Calculated properties

formula  symmetry  system  method  remark  result
tetragonal ordered Mg0.5Zn0.5Se  P-4m2  substitutional bismuth impurity at the selenium site, atomically ordered alloy  HSE06  not checked against measurements  PL FWHM (300 K, hole capture, initial charge -1) 0.39 eV
Al8SbAs7  F-43m  Ti on Al's site, an ordered alloy, on the 16e site with 4 As neighbours at a mean 2.48 Å  HSE06  this method missed its lab check on levels  300 K emission peak width (FWHM) for capture of a CBM electron by the +1 charge state 0.24 eV
zinc-blende AlP  F-43m  Nb on Al's site  HSE06  -  300 K emission peak width (FWHM) for capture of a CBM electron by the +1 charge state 0.25 eV
In3AlAs4  P-43m  Li on Al's site, an ordered alloy  HSE06  not converged with the cell's size  300 K emission peak width (FWHM) for capture of a CBM electron by the -1 charge state 0.32 eV
InAl3As4  P-43m  Mo on Al's site, an ordered alloy  HSE06  -  300 K emission peak width (FWHM) for capture of a CBM electron by the +1 charge state 0.25 eV
cubic ordered ZnSe0.25S0.75  P-43m  substitutional carbon impurity at the sulfur site, atomically ordered alloy  DD-RSH-CAM  -  300 K emission peak width (FWHM) for capture of a CBM electron by the 0 charge state 0.46 eV
tetragonal ordered AlSb0.5As0.5  P-4m2  substitutional lead impurity at the aluminum site, atomically ordered alloy  DD-RSH-CAM  this method missed its lab check on levels  PL FWHM (300 K, hole capture, initial charge 0) 0.27 eV
cubic ordered Mg0.25Zn0.75Se  P-43m  substitutional rhodium impurity at the magnesium site, atomically ordered alloy  HSE06  -  PL FWHM (300 K, hole capture, initial charge -1) 0.33 eV
GaAlSb2  P-4m2  vanadium (V, which isn't a vacancy) on Ga's site, an ordered alloy  DD-RSH-CAM  this method missed its lab check on levels  300 K emission peak width (FWHM) for capture of a CBM electron by the 0 charge state 0.22 eV
zircon-type ZrSiO4  -  substitutional titanium impurity at the silicon site  DD-RSH-CAM  this method missed its lab check on levels  PL FWHM (300 K, hole capture, initial charge -1) 0.86 eV
zinc-blende GaP  F-43m  I on P's site  DD-RSH-CAM  a charge may not be stable  PL FWHM (300 K, hole capture, initial charge +1) 0.33 eV
wurtzite beryllia  -  substitutional iron impurity at the beryllium site  HSE06  this method missed its lab check on levels  300 K emission peak width (FWHM) for capture of a CBM electron by the +1 charge state 0.83 eV
cubic ordered Ga0.75Al0.25P  P-43m  substitutional nickel impurity at the aluminum site, atomically ordered alloy  DD-RSH-CAM  this method missed its lab check on levels  300 K emission peak width (FWHM) for capture of a CBM electron by the 0 charge state 0.22 eV
normal spinel magnesium aluminum oxide  -  substitutional titanium impurity at the magnesium site  HSE06  this method missed its lab check on levels  PL FWHM (300 K, hole capture, initial charge +1) 0.87 eV
rhombohedral perovskite LAO  -  substitutional rhenium impurity at the aluminum site  DD-RSH-CAM  -  300 K emission peak width (FWHM) for capture of a CBM electron by the +2 charge state 0.77 eV
B4C  Cm  Cl on C's site, on the 2a site with 4 B neighbours at a mean 1.56 Å  HSE06  -  300 K emission peak width (FWHM) for capture of a CBM electron by the +3 charge state 0.31 eV
ordered Hf0.5Zr0.5O2  P-1  substitutional rhodium impurity at the hafnium site, atomically ordered alloy  HSE06  -  300 K emission peak width (FWHM) for capture of a CBM electron by the 0 charge state 0.61 eV
zinc telluride  -  iron at an interstitial site  DD-RSH-CAM  a lower state may be missing; this method missed its lab check on levels  300 K emission peak width (FWHM) for capture of a CBM electron by the +2 charge state 0.24 eV
zinc-blende cadmium sulphide  -  palladium at an interstitial site  HSE06  a lower state may be missing; this method missed its lab check on levels  300 K emission peak width (FWHM) for capture of a CBM electron by the +1 charge state 0.36 eV
cubic ordered Ga0.25Al0.75P  P-43m  substitutional calcium impurity at the gallium site, atomically ordered alloy  HSE06  not converged with the cell's size; not checked against measurements  300 K emission peak width (FWHM) for capture of a CBM electron by the 0 charge state 0.29 eV
bixbyite lanthana  -  substitutional nitrogen impurity at the oxygen site  DD-RSH-CAM  this method missed its lab check on levels  PL FWHM (300 K, hole capture, initial charge -1) 0.62 eV
tetragonal PTO  P4mm  substitutional palladium impurity at the titanium site  HSE06  -  300 K emission peak width (FWHM) for capture of a CBM electron by the -1 charge state 0.69 eV
YAG (yttrium aluminum garnet)  -  substitutional calcium impurity at the yttrium site  DD-RSH-CAM  a lower state may be missing; a charge may not be stable; this method missed its lab check on levels  300 K emission peak width (FWHM) for capture of a CBM electron by the 0 charge state 0.82 eV
cubic ordered In0.25Al0.75P  P-43m  substitutional boron impurity at the phosphorus site, atomically ordered alloy  DD-RSH-CAM  -  PL FWHM (300 K, hole capture, initial charge -2) 0.31 eV
rhombohedral BaTiO3  R3m  Ta on Ti's site  DD-RSH-CAM  this method missed its lab check on levels  PL FWHM (300 K, hole capture, initial charge 0) 0.73 eV
ferroelectric LiTaO3  R3c  Cu on Ta's site  DD-RSH-CAM  this method missed its lab check on levels  300 K emission peak width (FWHM) for capture of a CBM electron by the -2 charge state 0.83 eV
orthorhombic silicon carbodiimide nitride  Aea2  titanium at an interstitial site  HSE06  a lower state may be missing; this method missed its lab check on levels  300 K emission peak width (FWHM) for capture of a CBM electron by the +1 charge state 0.81 eV
rutile magnesium fluoride  -  substitutional gold impurity at the magnesium site  HSE06  -  PL FWHM (300 K, hole capture, initial charge -1) 0.82 eV
orthorhombic ordered Mg0.5Zn0.5O  Pmc2_1  substitutional cobalt impurity at the zinc site, atomically ordered alloy  DD-RSH-CAM  this method missed its lab check on levels  300 K emission peak width (FWHM) for capture of a CBM electron by the +1 charge state 0.78 eV
cubic ordered Mg0.125Zn0.875Se  F-43m  substitutional niobium impurity at the zinc site, chemically ordered alloy, 4b site, 4 Se neighbors, mean bond length 2.47 Å  HSE06  -  300 K emission peak width (FWHM) for capture of a CBM electron by the +2 charge state 0.30 eV
triclinic ordered GeSe0.75S0.25  P-1  substitutional molybdenum impurity at the germanium site, at the 2i position of the ordered alloy, a site surrounded by 1 S and 2 Se atoms at 2.53 Å on average  HSE06  -  PL FWHM (300 K, hole capture, initial charge 0) 0.28 eV
orthorhombic tantalum(V) nitride  -  iron at an interstitial site  HSE06  a lower state may be missing; this method missed its lab check on levels  300 K emission peak width (FWHM) for capture of a CBM electron by the +3 charge state 0.43 eV